NbRh4Pt4 in I4/mmm | r2SCAN meta-GGA | enthalpy of formation -0.38 eV/atom